Ta2NbWS6 (#146); hybrid DFT (HSE06); formation energy -0.87 eV per atom
BaAlGaO4 (#1); DFT (PBEsol); formation energy -2.67 eV per atom